Calculated properties

Formula; Space group; System; Method; Remark; Result
trigonal In₆N₃PAs₂; P3m1; P3m1 order with 17% unlike pairs; GGA-PBEsol; -; E_form 0.09 eV/atom
trigonal Hf₃SnS₅Se₃; P3m1; -; HSE03; -; theoretical minimum direct band gap 1.544 eV
C10H10Cl2HgN6O2; P-1; -; r2SCAN+D3(BJ)-ATM; -; theoretical band gap 2.68 eV
CaPdGe; P21/c; on the lattice of CaPdSi; HSE06 hybrid DFT; -; theoretical band gap 0.00 eV
trigonal Y₉Al₃SO₂; P3̄m1; -; r2SCAN meta-GGA; -; cell volume per atom 22.8 Å3/atom
orthorhombic Rh₆CoPt; Cmmm; -; GGA-PBEsol; without LO-TO splitting; ω_max(Γ) 256 cm⁻¹
trigonal GaAl₃P₃As; P3m1; -; MACE-MPA-0 (machine-learned potential); -; E_form -0.54 eV/atom
hexagonal Mo₄AuGeC₂; P6̄m2; -2.4% uniaxial strain along [11-20]; r2SCAN meta-GGA; -; "DOS within ~0.2 eV of EF 0.541 states/eV per atom; E(ε) − E(0) 5.571 meV/atom; axial stress under uniaxial loading (tensile positive) -5.675 GPa"
rhombohedral Al₄BN₄As; R3m; -; GGA-PBEsol; -; DOS within ~0.2 eV of EF 0.102 states/eV per atom
Mg2Sn2SiO8; C2/m; -; GGA-PBEsol; -; average electron effective mass 0.32 m_e
LuHI2; P63/mmc; +1.6% uniaxial strain along [11-20]; HSE06+D3; -; "a-axis lattice constant 3.919 Å; average nearest-neighbor distance 2.653 Å; minimum first-shell coordination distance d_min of I 3.065 Å; longest I bond length in the first coordination shell 3.083 Å"
monoclinic K₂AuGaF₆; C2/m; -; HSE06 hybrid DFT; doubtful: it includes the strain energy of another functional's geometry; E_form -2.42 eV/atom
tetragonal Y₅SiS₄; I4/m; -; PET-OMAD-S (machine-learned potential); -; bulk elastic modulus 89 GPa
monoclinic Ni₃Co₇; C2/m; on the lattice of Ni3Cu7; r2SCAN meta-GGA; -; "average nearest-neighbor distance 2.490 Å; mean bond length between the Co site and its 12 nearest neighbours 2.505 Å"
orthorhombic SiCl₂F₃I; Cmce; at 0.5 GPa; PET-MAD-S 1.6+D3(BJ) (machine-learned potential); -; cell volume per atom 21.6 Å3/atom
monoclinic IrInS₄; P2/m; -; GGA-PBEsol; doubtful: the gap is so narrow that the bands may be inverted; average electron effective mass 0.35 m_e
Y3ScGa2Se6; Cm; -; r2SCAN meta-GGA; -; "minimum first-shell coordination distance d_min of Ga 2.864 Å; longest Ga bond length in the first coordination shell 3.384 Å"
hexagonal UCoAl₄; P6̄2m; +1% uniaxial strain along [0001]; r2SCAN meta-GGA; doubtful; theoretical band gap 0.00 eV
orthorhombic Ba₂VO₃H; Immm; at 12 GPa; HSE06 hybrid DFT; -; total magnetic moment per atom 0.00 Bohr magnetons per atom
trigonal Sr₂MgH₆; P3̄m1; +2% uniaxial strain along [11-20], other dimensions held; GGA-PBEsol; -; "directionally averaged hole effective mass (harmonic mean) 0.461 m_e; E(ε) − E(0) 1.274 meV/atom; axial stress under uniaxial loading (tensile positive) 1.899 GPa"
Na2YScTe4; P2/m; -; GGA-PBEsol; -; theoretical minimum direct band gap 0.731 eV
BaZnIn; P-6m2; -; PET-OMAD-S (machine-learned potential); -; cell volume per atom 29.9 Å3/atom
Mg4ZnS5; R3m; -1.5% uniaxial strain along [11-20]; SevenNet-l3i5 (machine-learned potential); -; "E(ε) − E(0) 0.972 meV/atom; axial stress under uniaxial loading (tensile positive) -0.925 GPa"
monoclinic LaY₂Co₄In₂; C2/m; -; r2SCAN meta-GGA; -; cell volume per atom 20.9 Å3/atom
ScBi2O4Cl; P4/mmm; -; HISS; -; theoretical minimum direct band gap 3.346 eV
tetragonal IrRh₂Pt₁₂; I4/m; at 20 GPa; r2SCAN meta-GGA; -; DOS within ~0.4 eV of EF 1.379 states/eV per atom
davemaoite (calcium metasilicate); Pm3̄m; -; WC; -; average electron effective mass 0.39 m_e
trigonal Ta₃Nb₂CrC₆; P3m1; -4.5% uniaxial strain along [1-100]; PBEsol+SOC; -; total magnetic moment per atom 0.12 Bohr magnetons per atom
Ag3Zn; Fm-3m; on the lattice of Li3Zn; AM05; -; "DOS within ~0.2 eV of EF 0.274 states/eV per atom; mean carrier speed at the Fermi energy 13.60 10⁵ m/s"
hexagonal LuAu₂; P6/mmm; +3.6% uniaxial strain along [0001], other dimensions held; r2SCAN+D4; doubtful; E(ε) − E(0) 10.08 meV/atom
rhombohedral TaNb₂W₄Mo; R3̄m; -; r2SCAN meta-GGA; -; "a-axis lattice constant 4.545 Å; c 22.17 Å; mass per unit volume 15.05 g cm⁻³; average nearest-neighbor distance 2.718 Å"
orthorhombic Ti₅Fe; Cmmm; -; PET-OMat-S (machine-learned potential); without LO-TO splitting; ω_max(Γ) 265 cm⁻¹